DFT results

AlN [P6_3mc, No. 186], ordered alloy with Ga substituting for 1 of 6 Al atoms, hexagonal wurtzite, P31m-symmetric Al5GaN6 cell with no net charge, shear deformation in the (10-10)[-12-10] system, otherwise stress-free / r2SCAN meta-GGA / relative change in shear-plane spacing at 1.4% shear strain 0.0 % / relative change in shear-plane spacing at 3.5% shear strain 0.1 % / relative change in shear-plane spacing at 7% shear strain 0.4 % / relative change in shear-plane spacing at 10.5% shear strain 0.9 % / relative change in shear-plane spacing at 14% shear strain 1.5 % / relative change in shear-plane spacing at 17.5% shear strain 2.2 %
Si [Fd-3m], ordered alloy with Mg on 1 of 16 Si sites, neutral Si15Mg cell of symmetry F-43m, in shear on (111) along [11-2], other stresses relaxed / r2SCAN meta-GGA / relative change in shear-plane spacing at 42% shear strain -1.3 %